| formula | space group | case | method | remark | result |
|---|---|---|---|---|---|
| Li2GeMoO6 | R-3 | +1.5% [11-20]/[1-100] shear strain | DFT (PBEsol) | without LO-TO splitting | highest phonon wavenumber at q = 0 (without LO–TO splitting) 858 cm^-1 |
| ordered TiNiGe0.5Si0.5 | P2_1/m | -1% (010) biaxial strain | DFT (r2SCAN) | - | average volume per atom 13 Å3/atom |